[r²SCAN] AlPO4 in P2_1: bulk modulus = 17 GPa [measured: AlPO4 (berlinite, P3121): bulk modulus = 29.3 GPa (298 K, adiabatic, constant electric field)]
[r2SCAN+rVV10] CaLaO2(O2) in Cm: bulk modulus = 73 GPa
[r²SCAN] AgGa3As2Se2 in P-4m2: bulk modulus = 64 GPa
[r2SCAN+rVV10] Sr2(CN2)Cl2 in C2/m: bulk modulus = 49 GPa